Computed values

Within vdW-DF-cx, Pb2Sn3HgTe6 (C2/m) is found to have a DOS within ~0.4 eV of E_F of 0.281 states/eV per atom.
RbNaAg2Se2 (C2/m) was studied in HISS+SOC, where its electron band mass equals 0.48 m₀.
HfZrVSe6 (P3m1) was studied in LAK, where its DOS within ~0.2 eV of E_F equals 0.290 states/eV per atom, its spin polarization P close to the Fermi level equals -3.88 % and its maximum local spin moment equals 1.970 μB.
Within DFT (PBEsol), Tl2SnI6 (Fm-3m) is found to have a formation energy of -0.6 eV atom⁻¹.
C12H24N2S2 (P-1) (under 3 GPa) was studied in r2SCAN+D3(BJ), where its distance from sulfur to the furthest atom in its first coordination sphere equals 1.665 Å and its relative volume variation equals -14.39 %.
Within DFT (PBEsol), SbS (P63/mmc) is found to have an incompressibility of 74 GPa.
Within HSE12s, MgHgZn2TeSe3 (Cm) is found to have a calculated minimum direct band gap of 1.847 eV.
SrAg2Te2 (I4/mmm) was studied in hybrid DFT (HSE06), where its density equals 6.632 g/cm³, its mean NN distance equals 3.040 Å, its lattice parameter a equals 4.300 Å, its lattice constant c equals 15.13 Å and its minimum distance from Ag to any other atom equals 2.915 Å.